Computed values

Q: What does BEEF-vdW give for a neutral Ni-site vacancy (next to 6 Mn, 4 Ni and 2 Pt) in Mn₅PtNi₆ (space group Pmmm) (24 atoms per supercell)?
A: The density of electronic states g(E) within roughly 0.4 eV on either side of the Fermi level is 0.859 states/eV per atom, the spin polarization around the Fermi energy is 8.71 %, the total magnetic moment per cell is 43.02 Bohr magnetons and the maximum site-projected spin moment is 3.579 Bohr magnetons.

Task: estimate the HISS result for Li on the Al site (site 2 of 3) in MoAl₅ (space group P6₃22) (10% Li-doped).
Answer: density of electronic states g(E) within roughly 0.4 eV on either side of the Fermi level 0.384 states/eV per atom